DFT results

Crystal & Space group & Case & Method & Remark & Maximum zone-center phonon frequency (no LO-TO splitting) [cm-1] \\
\hline
Pd$_{5}$Ti$_{3}$ & P4/mmm & +0.8% equibiaxial strain in (110) & r2SCAN & without LO-TO splitting & 257 \\
As$_{4}$S$_{7}$ & P-1 & - & rVV10 & without LO-TO splitting & 434 \\
NbW$_{2}$ & Cmcm & - & PBEsol & without LO-TO splitting & 261 \\
Cd$_{4}$BeSe$_{3}$Te$_{2}$ & Imm2 & - & PET-OMat-S (machine-learned potential) & without LO-TO splitting & 426 \\
Co2FeSi & Fm-3m & -2.4% uniaxial strain along [001] & PBEsol & without LO-TO splitting & 335 \\
ZnHg$_{2}$PbS$_{4}$ & I-42m & - & PBEsol0+SOC & without LO-TO splitting & 311 \\
LaFBr2 & P63/mmc & - & rVV10 & without LO-TO splitting & 302 \\
Al$_{3}$CuRu$_{2}$ & P4/mmm & - & HSE12 & without LO-TO splitting & 422 \\
Zn$_{2}$Pt$_{4}$ScYSr$_{2}$ & C222 & - & r2SCAN & without LO-TO splitting & 238 \\
AlCl2I & C2/m & - & rVV10 & without LO-TO splitting & 520 \\
CuAg$_{2}$SbTe$_{4}$ & I-42m & - & PET-OMAD-S (machine-learned potential) & without LO-TO splitting & 177 \\
BaNiO2 & Cmcm & +3.6% shear strain between [001] and [010] & PET-OMat-S (machine-learned potential) & without LO-TO splitting & 540 \\
Pb$_{5}$CdS$_{2}$Se$_{4}$ & P1 & - & r2SCAN & without LO-TO splitting & 198 \\
CuRuNbMo & P2/m & - & PBEsol & without LO-TO splitting & 250 \\
RhW & Pmma & +1.2% equibiaxial strain in (010) & r2SCAN & without LO-TO splitting & 206 \\
Si$_{3}$GeTe$_{4}$I$_{4}$ & P1 & -2.25% equibiaxial strain in (010) & PET-OMat-S+D3(BJ) (machine-learned potential) & without LO-TO splitting & 470 \\
In2Ga4AlN7 & Imm2 & - & GFN1-xTB (tight binding) & without LO-TO splitting & 518 \\
Ni$_{9}$FeMn$_{2}$ & P-3m1 & - & MACE-MPA-0 (machine-learned potential) & without LO-TO splitting & 276 \\
2H-NbSe$_{2}$ & - & - & BEEF-vdW & without LO-TO splitting & 286 \\
MnP-type PdSi & - & uniaxially strained by -3.6% along [001], zero transverse strain & HSE06 & without LO-TO splitting & 408 \\
Os$_{2}$TiGe & Fm-3m & - & HISS & without LO-TO splitting & 292 \\
Au5Ag & Cmmm & -1% uniaxial strain along [010] & EAM (force field) & without LO-TO splitting & 143 \\
AuPt$_{7}$ & Fm-3m & - & GFN1-xTB (tight binding) & without LO-TO splitting & 159 \\
AlCuTe$_{2}$ & R3m & - & rev-vdW-DF2 & without LO-TO splitting & 347 \\
Zr2AuGa & Pmm2 & - & PBEsol & without LO-TO splitting & 212 \\
2H-WTe2 & P63/mmc & -1% uniaxial strain along [0001] & rev-vdW-DF2 & without LO-TO splitting & 240 \\
GaPt$_{2}$CaSr & Imm2 & -0.5% equibiaxial strain in (010) & PBEsol & without LO-TO splitting & 220 \\
Ti$_{3}$Ta$_{2}$CN$_{4}$ & P3m1 & - & PBEsol & without LO-TO splitting & 645 \\
InTaO$_{2}$ & R-3m & - & HISS & without LO-TO splitting & 499 \\
Ge$_{3}$Pb$_{3}$C$_{2}$ & Pmm2 & - & r2SCAN & without LO-TO splitting & 666 \\
HfIr & P4/mmm & on the lattice of NbIr & HSE06 & without LO-TO splitting & 164 \\
inverse Heusler GaFeMn$_{2}$ & F-43m & - & r2SCAN & doubtful; without LO-TO splitting & 280 \\